Q: What does r²SCAN with spin–orbit coupling give for the Y-Ni compound Y5Ni19 in R-3m, no. 166?
A: The magnetic anisotropy constant K is 0.045 MJ/m³ and the magnetocrystalline energy is 0.0051 meV per magnetic atom.

Q: What does r2SCAN give for Pt2AgB2 (platinum silver boride) in I4/mmm, no. 139?
A: The electric field gradient Vzz at Pt is -14.3 ×10²¹ V/m² and the η of the EFG at Pt is 0.00.

Q: What does r2SCAN give for a randomly mixed alloy of Gd2.667Y0.333GaO6 in Cmc21, no. 36?
A: The mean abs. μ_spin in Gd spheres is 6.84 Bohr magnetons.

Q: What does r2SCAN give for ScHfCoCu in F-43m?
A: The mean spins by Hirshfeld partitioning (Co) is 1.26 μB.

Task: estimate the r2SCAN result for the Zr-Pt-Zn compound Zr2PtZn16 in R3m, no. 160.
Answer: electric field gradient Vzz at Pt -5.86 ×10²¹ V/m² and η of the EFG at Pt 0.00

Task: estimate the r2SCAN result for Zr60Ta40 metallic glass (remark: a learned potential made the glass).
Answer: Young's modulus 65.577 GPa

Q: What does r2SCAN give for the 197Au nuclear gamma resonance (NGR) spectrum of Ba6AuGa2N (barium gold gallium nitride) in P21/c, no. 14?
A: The quadrupolar splitting for Au is 0.51 mm/s, the electric field gradient Vzz at Au is 4.63 ×10²¹ V/m² and the η of the EFG at Au is 0.53.

Q: What does r²SCAN+rVV10 give for a NbP(001) [I41md]/Nd2O2Se(0001) [P-3m1] junction?
A: The interface dipole potential is 1.89 eV.

Q: What does r2SCAN give for the 197Au nuclear gamma resonance (NGR) spectrum of HoAuGe (holmium gold germanide) in P63mc, no. 186?
A: The quadrupolar splitting for Au is 1.69 mm/s, the electric field gradient Vzz at Au is 15.9 ×10²¹ V/m² and the η of the EFG at Au is 0.00.

Q: What does r²SCAN with spin–orbit coupling give for K2TcCl6 in Fm-3m?
A: The magnetic anisotropy constant K is 0.015 MJ/m³.

Task: estimate the r2SCAN result for IrZnIn in Pmmm.
Answer: electric field gradient Vzz at Ir -15.1 ×10²¹ V/m², η of the EFG at Ir 0.03, modulus of the iridium nuclear quadrupole coupling e²Qq/h 298 MHz and position of the highest-frequency peak in the iridium NQR spectrum 149 MHz

Task: estimate the r2SCAN result for MgPd2PtB (magnesium palladium platinum boride) in P4/mmm, no. 123.
Answer: electric field gradient Vzz at Pd 2.35 ×10²¹ V/m²